GGA-PBEsol predicts that a triangular Rh island of 10 atoms on the (111) surface of Rh in Fm-3m (enclosed by triangular-microfacet (B) steps, one atom high on bulk lattice sites, without reconstruction, 6×6 slab supercell) has a work function of 4.83 eV.

HSE06 on r2SCAN geometries gives a Ga atom (bonded to 4 O; 2.89 Å from the defect) at an O vacancy (charge 0; the missing O was bonded to 2 In and 1 Ga; nearest metals In at 1.3 Å, In at 1.8 Å, Ga at 2.9 Å, Zn at 3.3 Å and Zn at 3.5 Å) in amorphous InGaZnO_x (In/Ga/Zn molar ratio 1/3/2) (remark: such values missed their lab check; a learned potential made the glass) a ⁷¹Ga NMR quadrupolar coupling parameter C_Q of 27.0 MHz.

PBEsol ΔSCF on r2SCAN+rVV10 geometries gives a surface Hf atom (bonded to 5 O, and to O of the adsorbate; 1.1 Å below the adsorbate-free surface's top heavy atom) beside intact adsorbed EtCOOH on HfO2(-111) (monoclinic, clean surface) (at a coverage of 0.76/nm²) (remark: its lab check passed, but had no case like this; its calibration, in a metal, may not carry over; at best metastable, as a reacted form is lower; a bond of the surface opens; less sure for a transition metal in a compound) a BE(Hf 4f7/2) relative to E_vac of the surface prior to adsorption (single-line experimental calibration) of 21.15 eV.

HSE06 (relaxed in HSE06) predicts that self-trapped holes (a peroxide at charge +2) in amorphous In-Zn oxide (In:Zn = 5:1) (on atoms within a few Å of an O site at the top of the valence band, originally bonded to Zn at 1.94 Å, In at 2.08 Å, In at 2.11 Å, Zn at 2.18 Å) (remark: a learned potential made the glass; not checked against measurements, and a related check on crystals missed; one site in one model) has a correlation energy U of -2.69 eV.

LAK on r2SCAN geometries predicts that an O atom (bonded to 2 Ga and 1 Zn; 3.55 Å from the defect) at interstitial H (charge -1; as H on metal; nearest metals Zn at 1.6 Å, Zn at 1.7 Å, Ga at 3.2 Å, Ga at 3.2 Å and Ga at 3.5 Å) in amorphous ternary oxide containing gallium and zinc in a mole ratio of 1 to 1 (remark: such values missed their lab check; a learned potential made the glass; usually not the lowest form at this charge; includes a lasting rearrangement of the glass) has a ¹⁷O quadrupolar coupling constant C_Q of 4.34 MHz.

r2SCAN on HSE06 geometries predicts that Al on Si's site next to La on Hf's site in HfSiO4 in I41/amd (charge -1, spin 1/2, about C1 symmetry, nucleus: O with 1 Si at 1.64 Å and 2 Hf at 2.14 to 2.28 Å, 2.37 Å from the atom with the most spin) (remark: in a test radical the isotropic part was over 25% off the all-electron value) has a Fermi contact hyperfine coupling a_iso of ¹⁷O of -38.5 MHz and a uniaxial hyperfine constant b of the oxygen-17 nucleus (A∥ = a + 2b) of -28.4 MHz.

r2SCAN ΔSCF on r2SCAN+rVV10 geometries gives a surface Ti atom (bonded to 5 N, and to I of the adsorbate; 0.1 Å below the adsorbate-free surface's top heavy atom; one of 3 alike) beside reacted SiI4 (split into I3Si (on Ti) and I (on Ti)) on TiN(100) (clean surface) (at a coverage of 0.86/nm²) (remark: its lab check passed, but had no case like this; its calibration, in a metal, may not carry over; other products may be lower) a binding energy of the Ti 2p3/2 photoemission line (zero at the Fermi level, calibrated using one measured line) of 454.93 eV.

LDA on r2SCAN+rVV10 geometries gives a wurtzite Al0.67Sc0.33N(0001) capacitor with short-circuited Mo(110) electrodes (8 cation planes thick, ordered alloy with zigzag chains of the rarer cation, bcc Mo strained to fit the film, abrupt single-domain model, with 1/3 N added for each outermost cation at its top interface, polarized away from the top interface) (remark: the same calculation in HSE06 missed its lab check; an electrode reconstructed) an electron barrier height for polarization directed away from the interface of 0.89 eV, an electron barrier Φ_e at the interface with positive bound polarization charge of 1.11 eV, a p-type Schottky barrier with polarisation pointing away from the interface of 1.90 eV and an E_F − E_V at the interface that the polarisation points towards of 1.68 eV.

GGA-PBEsol predicts that the band of the skeletal bend at O bonded to C and Hf (mixed with the skeletal bend at Hf bonded to two Cl and four O; one mode per cell) at the reacting site after the step O-HfCl3* + HCOOH → O-HfCl2(O2CH)* + HCl (earlier: HfCl4 binds at O-H and loses Cl as HCl) on α-cristobalite SiO2(101) with a single-silanol density of 4.9 nm⁻² (1.6 nm² surface cell) (remark: not checked against measurements; another conformer than in r2SCAN+rVV10; the product may have lower forms) has an IR band intensity per simulation cell (electric field along the surface normal) of 1.0 km/mol.

rev-vdW-DF2//r2SCAN+rVV10 gives the etch step (*Si)SiF3 + F(g) → *Si• + SiF4(g) (F• breaking the last Si-Si back bond; once the site has reacted with 2 F2) on Si0.5Ge0.5(100)-(2×1), with one F on each dimer atom (at a site where one Si atom starts bonded to F at 1.56, F at 1.58, F at 1.59, Si at 2.34 Å, 1.22 nm² cell) (remark: not checked against measurements; its electronic state is in doubt; one random arrangement of the alloy) an energy of the adsorbed products relative to the separated reactants, before desorption of -4.84 eV and a ΔE_des of the gaseous product of 0.38 eV.

r2SCAN+rVV10 predicts that a gain peak (mostly the symmetric B-H stretch of BH2 bonded to C and Si) in the infrared difference spectrum (after less before, reacting groups only, field normal to the surface, 20 cm-1 line width) of the step BH3(g) → BH2* + H* (at the two atoms of one dimer (bare Si and bare C)) on clean (2 × 1) Si(001) surface (2.4 nm² surface cell) (remark: not checked against measurements; the product may have lower forms) has an increase in infrared intensity per cell (equivalent single line of the same height) of 26 km/mol.

LC-ωPBE-D3(BJ)/SMD//B3LYP-D4 gives the cleavage of the In–N bond by aqueous HF2⁻ in the In(NH2)2(NH3)-NHIn(NH2)2(NH3) cluster model of InN (with 3 extra explicit water molecules and 1 M etchant, route where the new group first attaches to the metal) (remark: this method missed its lab check; includes the metal's uptake of water; the metal may hold too few waters; forms with a further bridge, which can be much lower, were left out) a free energy of the pre-reaction complex with respect to the isolated reactants at 25 °C of -188.9 kJ mol⁻¹, a ΔG of TS1 for In-F bond formation at 25 °C with respect to the separate reactants of -167.9 kJ mol⁻¹, a Gibbs free energy of the intermediate (bond intact, new non-water ligand on the metal) relative to the separated reactants at 25 °C of -188.5 kJ mol⁻¹, a Gibbs energy at 25 °C of the second transition state, where the indium–nitrogen bond breaks, referenced to infinitely separated reactants of -135.4 kJ mol⁻¹ and a relative Gibbs energy of the post-reaction complex (25 °C, separated reactants as zero) of -170.1 kJ mol⁻¹.

r2SCAN+rVV10 gives one Kr atom in amorphous La2Si2O7 (at one cell's bottleneck, centred 1.67 Å from the nearest atom of the undisturbed glass, closest contact Kr to O 2.85 Å, at the transition state) (remark: a learned potential made the glass; bonds of the glass change; a lower path may be missing; the top is approximate, as no saddle converged) a net Bader charge of the krypton atom of 0.02 e, a maximum host-atom displacement of 1.62 Å and a glass-network distortion energy ΔE_dist of 2.32 eV.

r2SCAN on r2SCAN+rVV10 geometries gives a C atom (in C5H7O2; bonded to H and 2 C) of reacted acetylacetone (enol) (split into C5H7O2 (on Si) and H (on N)) on bare (10-10) face of beta-Si3N4 (at a coverage of 0.76/nm²) (remark: other products may be lower; less sure, as electrons probably drifted into a level that the hole pulls down) a C Bader charge (core-hole state, incl. hole charge) of -1.25 e and an extra electrons in the adsorbate's Bader volumes with the core hole relative to the ground state (overestimate of charge transfer) of 0.58.

r2SCAN+rVV10//rev-vdW-DF2 gives SiH3SiHSiH3 on Si-terminated Mo3Si(110) with 14.8 F atoms per nm² preadsorbed (supercell area of 1.35 nm²) (remark: the same calculation in rev-vdW-DF2 missed its lab check on clean surfaces; the surface itself rearranges; the layer rearranges into a lower form than its reference; may include a further rebuilding of the surface) a ΔE_form (ref. SiH4(g) and H2(g)) of 0.01 eV.

RPBE on rescaled r2SCAN geometries predicts that a free-standing 0.62 nm diameter [10-10] nanowire of Ta2N in P-3m1 (12 atoms per repeat, as Ta8N4) has a g(E_F), electronic density of states per atom at the Fermi level of 0.776 states/(eV atom).

r²SCAN gives a near-interface V_As–F defect at Al2O3 on the cation-terminated In0.5Ga0.5As(001) surface (7.9 Å inside In0.5Ga0.5As from interface 1, the cation-terminated top In0.5Ga0.5As (001) surface capped by Al2O3) (remark: one site in one model; the same calculation in HSE06 missed its lab check) an energy of the +2/0 transition level relative to the valence-band edge of In0.5Ga0.5As of 0.05 eV.

ωB97M-V/C-PCM//B3LYP-D4 gives the aqueous cleavage of the Si-Si bond of Si(SiH3)F2-SiH3 (a cluster model of silicon) by F⁻ (1 further explicit water, etchant at 1 mol/L, associative path) (remark: this method missed its lab check; the change with temperature is unreliable; rough, as its top isn't a saddle; with so few waters the barrier may be far off) a log10 of the per-bond transition state theory rate in s⁻¹ at 80 °C in 1 M etchant of 3.8.

r2SCAN ΔSCF on r2SCAN+rVV10 geometries predicts that a C atom (bonded to H, 2 C and Ru; one of 2 alike) of intact adsorbed tricarbonyl(1,3-cyclohexadiene)ruthenium on clean Cu(111) (at a coverage of 1.14/nm²) (remark: its lab check passed, but had no case like this; partly dissociated, with a bond stretched by over 18%; at best metastable, as a reacted form is lower) has a binding energy of the C 1s photoemission line (zero at the Fermi level, calibrated using one measured line) of 284.22 eV.

rev-vdW-DF2 gives N2 adsorbed on Ir(111) with a precoverage of 2.9 PF3 nm⁻² (supercell area of 1.03 nm²) a shortest interfacial N–Ir bond, adsorbate N to surface Ir of 1.93 Å and a nitrogen–nitrogen bond length in the adsorbate of 1.12 Å.

r²SCAN gives an In atom (bonded to 6 O; 3.47 Å from the defect) at interstitial H (charge -1; as a hydroxyl; nearest metals In at 2.6 Å, In at 2.7 Å, In at 3.2 Å, In at 3.2 Å and In at 3.4 Å) in amorphous ternary oxide containing indium and zinc in a mole ratio of 1 to 1 (remark: not checked against measurements; a learned potential made the glass; it may ionize in a larger cell; metals trap two of the electrons, and in HSE06 such forms are almost never as stable as charge +1; without the cell's charged background, about 0.2 eV higher per unit of positive charge; with the core hole its sign may differ) an initial-state contribution to the In 1s binding energy shift from the average over In atoms in the defect-free film of 0.06 eV and an initial-state ΔBE(In 1s) vs. the same atom without the defect of -0.14 eV.

LDA on r2SCAN+rVV10 geometries predicts that a free-standing slab model of the anatase (I41/amd) TiO2 (101) surface containing 4 cation layers (1 × (one O → 2 Cl) per face, 2×1 cell, 39 Å²) (remark: not checked against measurements) has a specific surface energy (mean of both faces, relative to the crystal and free HCl and H2O at 0 K) of 0.37 J/m^2, a total-energy change per oxygen atom of the bare film replaced by 2 Cl, with uptake of HCl and release of H2O (exothermic if negative) of -1.002 eV and an abs(E_vac(top face) − E_vac(bottom face)) of 0.00 eV.

LAK on r2SCAN geometries predicts that the P-4m2 phase of GaAlAs2 with zinc substituted for 3.12% of its aluminum atoms (3.4×10²⁰ dopants per cm³) (ordered alloy phase, periodic dopants in the neutral charge state, undoped r2SCAN lattice vectors, spin-orbit effects omitted) (remark: not checked against measurements) has a distance of the Fermi level below the top of the valence band when as many holes are added to the undoped host's rigid bands of 0.120 eV and a density of states at the Fermi energy for a rigid-band model of the pristine host with equal hole density of 4.6e+21 per eV per cm³.

DD-PBE0 on HSE06 geometries gives the Fe_Al defect in AlN (charge -1, spin 2, about Cs symmetry, nucleus: N with 3 Al at 1.84 Å and 1 Fe at 2.08 Å, 2.08 Å from the atom with the most spin) a ¹⁴N Fermi contact hyperfine constant of 2.40 MHz, a nitrogen-14 anisotropic hyperfine parameter (A∥ − a)/2 of 0.51 MHz, a ¹⁴N nuclear quadrupole coupling constant of -0.23 MHz and a Voronoi atomic spin population ρ of 0.056 electrons.